CaTa2O6 [No. 12], (010) surface plane, 3.8 Å thick film; r2SCAN+D3(BJ)-ATM; ionization potential 7.48 eV
UCu2Ge2 [No. 139], (100) surface plane, 6.0 Å thick film; CHGNet 0.3.0 (machine-learned potential); surface energy 0.97 J/m²
Rh3Ge2 [No. 164], neutral vacant Ge site, supercell of 30 atoms; r2SCAN+SOC (remark: doubtful); density of states within about 0.4 eV of the Fermi level 0.425 states/eV per atom
AgP2VS6, Zn incorporated on the P sublattice in a sheet, 1 out of 4; r2SCAN+D3(BJ)-ATM (remark: not the ground state; doubtful); electron affinity 5.83 eV
Ti5Si3 [P63/mcm], In substituting for Ti (15-fold site), 1 in 20; TM (remark: doubtful: it includes the strain energy of another functional's geometry); substitution energy 1.77 eV
Ti3Rh4Au [No. 166], (10-10) surface plane, 5.0 Å thick film; HISS; density of states within about 0.2 eV of the Fermi level 0.440 states/eV per atom
RuAl8 [No. 139], (101) surface plane, 14.2 Å thick film; HSE; density of states within about 0.2 eV of the Fermi level 0.336 states/eV per atom
Al3InSbTe3 [No. 71]; PET-MAD-S 1.6 (machine-learned potential); formation energy -0.25 eV per atom
ZrTiTe3 [P21/m], (010) surface, 3.8 Å film; DFT-LDA (remark: doubtful: it includes the strain energy of another functional's geometry); surface energy 0.71 J/m²
HfZr2PtSe8 [No. 10], As incorporated on the Se sublattice (next to 2 Pt and 1 Zr), 1 out of 16; r2SCAN+D3(BJ); substitution energy 1.10 eV
Ag2SnTe3 [No. 9]; HSE; theoretical widest gap near the Fermi level 0.304 eV; theoretical gap between filled and empty levels 0.304 eV [observed: Ag2SnTe3 (phase not stated): band gap 0.08 eV (electrical)]
CsGaBr4 [No. 62], neutral vacant Cs site, supercell of 24 atoms; DFT-LDA (remark: doubtful); net spin moment of the cell 0.330 μB; largest spin moment on one atom 0.148 μB
hexagonal antiperovskite NaBa3N; r²SCAN; lattice constant a 8.516 Å; lattice constant c 6.930 Å [observed: a = 8.441, c = 6.982 Å (hexagonal antiperovskite)]
Ta3NbPd8 [No. 71]; r2SCAN+SOC (remark: doubtful: it includes the strain energy of another functional's geometry); energy of mixing from TaPd2 and NbPd2 in the I4/mmm structure 0.087 meV/atom
Hf6CN [No. 149]; SCAN; theoretical band gap 0.00 eV
Ti2V10CrMo3 [No. 47]; GGA-PBEsol; density of states within about 0.4 eV of the Fermi level 1.409 states/eV per atom; shear modulus (Hill average) 41.28 GPa; Young's modulus (Hill average) 116.0 GPa; highest zone-centre vibration of the computed cell 293.3 cm⁻¹; energy of mixing from TiV5Mo2 and TiV5Cr2 in the I4/mmm structure 2.106 meV/atom; Poisson's ratio (Hill average) 0.405
La2RhCo3As4 [No. 21]; GGA-PBEsol; density of states within about 0.4 eV of the Fermi level 0.623 states/eV per atom; spin polarisation near the Fermi level 4.88 %; largest spin moment on one atom 0.720 μB
In3AsSSe2 [No. 31], (100) surface plane, 8.2 Å thick film; GGA-PBEsol; surface energy 0.35 J/m²
Ti4AuSiN2 [No. 187], As incorporated on the Si sublattice, 1 out of 4; r2SCAN-L; density of states within about 0.4 eV of the Fermi level 0.565 states/eV per atom
YPt9Ga2 [P4/mmm], neutral H interstitial, 24-atom cell, from the pure elements; r2SCAN+SOC (remark: doubtful: it includes the strain energy of another functional's geometry); formation energy 0.14 eV
MoPt2Se2S3Te [P1]; CAM-B3LYP (remark: doubtful: it includes the strain energy of another functional's geometry); energy of mixing from MoPt2Se5Te and MoPt2S5Te in the Cm structure 0.206 meV/atom
Ca2Pt4AgGa3 [No. 115]; r²SCAN; lattice constant a 4.102 Å; lattice constant c 11.22 Å
RuPtNiAl3 [P4mm], (110) surface, 8.6 Å film; r²SCAN; surface energy 1.71 J/m²
Ca2MnSbO6 [No. 11], Cd incorporated on the Mn sublattice, 1 out of 4; HSE (remark: not the ground state; doubtful: the cell isn't fully relaxed); substitution energy 3.81 eV
TiNi2Si6 [No. 164], (10-10) surface plane, 12.8 Å thick film; vdW-DF; density of states within about 0.2 eV of the Fermi level 0.372 states/eV per atom
Y5Ru2O12 [No. 12], Rh incorporated on the Ru sublattice, 1 out of 4; HISS; theoretical widest gap near the Fermi level 2.362 eV; theoretical gap between filled and empty levels 2.362 eV; net spin moment of the cell 9 μB; largest spin moment on one atom 1.885 μB
Nb2Pd9Bi [P4/mmm], neutral Pd-on-Nb antisite, 24-atom cell; GGA-PBEsol; density of states within about 0.4 eV of the Fermi level 0.548 states/eV per atom
PdIn2 [No. 225], (111) surface plane, 11.0 Å thick film; TM (remark: doubtful); density of states within about 0.2 eV of the Fermi level 0.602 states/eV per atom
Na4GaI5 [No. 12], (100) surface plane, 19.7 Å thick film; r²SCAN; ionization potential 5.16 eV
L12 TiPd3 [No. 221], Li incorporated on the Ti sublattice, 1 out of 8; r²SCAN; lattice constant a 3.894 Å; mean distance from the doped site to its 12 nearest neighbours 2.777 Å; change in volume per atom -0.318 %
tetragonal WO3 [No. 130], Ni incorporated on the W sublattice, dopant: Ni, 25%; DFT-LDA; net spin moment of the cell 2.067 μB; largest spin moment on one atom 0.590 μB
CdZn7S6Se2 [No. 1], P incorporated on the Se sublattice (next to 4 Zn), 1 out of 4; HSE; substitution energy 2.50 eV